Calculated properties

Ce2Pa2O7 in Fd-3m, #227 / r²SCAN / Ce 5d PDOS per atom integrated over occupied states: 1.1 / Ce 5d-band center vs. VBM (occupied states): -5.70 eV / Ce 4f PDOS per atom integrated over occupied states: 1.2 / Ce 4f-band center vs. VBM (occupied states): -0.67 eV / Pa 6d PDOS per atom integrated over occupied states: 1.7 / Pa 6d-band center vs. VBM (occupied states): -5.49 eV
CdNiPuO6 in C2/c, #15 / r²SCAN+U / largest sphere-integrated spin magnetic moment: 1.26 μB